First-principles data

At the rev-vdW-DF2 level, the (102) surface of WSi2 [I4/mmm] (outer planes as cut: Si/W/Si/Si at depths of 0.0/0.4/0.8/1.2 Å, axes: 3.2 × 3.2 × 7.9 Å) (remark: not checked against measurements) shows a surface energy of 2.54 J/m².

At the one-shot HSE06 on r2SCAN+rVV10 orbitals and geometries level, a free-standing (100) slab of polar orthorhombic (Pca21) ZrO₂ with 2 cation layers (top and bottom surfaces each with 2 adsorbed H₂O per 26 Å² cell, polar direction c) (remark: the same calculation in r2SCAN+rVV10 missed its lab check) shows a surface energy (mean of both faces, relative to the crystal and free H2O at 0 K) of 0.00 J/m².

According to r2SCAN+rVV10 on rescaled PBEsol geometries, the (01-14) surface of Co [P6₃/mmc] (unreconstructed (0001) vicinal) (remark: not checked against measurements) has a surface energy of 2.92 J/m². As measured, Co (phase not stated) has a mean surface energy of 1.95 J/m² (at melting point).

At the LDA on r2SCAN+rVV10 geometries level, an isolated slab of 6 cation layers cut parallel to the (001) plane of β-Ga₂O₃ (space group C2/m) (Miller indices referred to a 12.2 × 3.0 × 5.8 Å cell, under -2% biaxial strain, clean surfaces) (remark: not checked against measurements) shows a surface energy (mean of both faces, relative to the equally strained crystal) of 1.92 J/m², an energy relative to the bulk β (C2/m) phase without strain of 362.4 meV per cation, an energy of the equally strained crystal that it was cut from relative to the bulk β (C2/m) phase without strain of 5.7 meV per cation and a magnitude of the difference between its faces' vacuum levels of 0.00 eV.

At the one-shot HSE06 on r2SCAN+rVV10 orbitals and geometries level, an unsupported 8-cation-layer Hf₀.₅Zr₀.₅O₂ (110) slab cleaved from the monoclinic P21/c phase (alternating planes of hafnium and zirconium, 1 by 2 cell, pristine surfaces) (remark: not checked against measurements) shows a surface energy (mean of both faces) of 1.44 J/m², an energy relative to the bulk monoclinic (P21/c) phase of 429.7 meV per cation and an energy of the crystal that it was cut from relative to the bulk monoclinic (P21/c) phase of 0.1 meV per cation.

According to optB88-vdW//rev-vdW-DF2, the (10-11) surface of Pd₂Si [P-62m] (outer planes as cut: Si/PdSi/Si/Pd at depths of 0.0/0.5/1.0/1.2 Å) (remark: not checked against measurements) has a surface energy (at mid-range chemical potentials) of 1.52 J/m².

At the LDA on r2SCAN+rVV10 geometries level, a free-standing (100) slab of polar orthorhombic (Pca21) HfO₂ with 8 cation layers (polar c axis, optimized in-plane lattice constants, as-cut surface areas used, unpassivated) (remark: not checked against measurements) shows a surface energy (mean of both faces) of 1.73 J/m², an energy relative to the bulk monoclinic (P21/c) phase of 390.2 meV per cation, an energy of the crystal that it was cut from relative to the bulk monoclinic (P21/c) phase of 48.6 meV per cation and a magnitude of the difference between its faces' vacuum levels of 0.00 eV.

According to one-shot HSE06 on r2SCAN+rVV10 orbitals and geometries, a free-standing (101) film of 4 cation layers cut from anatase (I41/amd) TiO2 (2×1 cell, with 2 H2O taken up on each face per 39 Å² cell) (remark: the same calculation in r2SCAN+rVV10 missed its lab check) has a surface energy (mean of both faces, relative to the crystal and free H2O at 0 K) of 0.01 J/m² and an energy change from the bare film (per H2O taken up, negative if favorable) of -0.677 eV.